DFT results

Compound	Space group	Theory	Result	lab value
NiFe2O4	P-1	r²SCAN+U	crystal density 5.33 g/cm^3	NiFe2O4 (spinel, Fd-3m): density 5.313 g/cm³
Ca2MgBr6	P-31m	r²SCAN+rVV10	magnetization M 0.00 μ_B/atom	-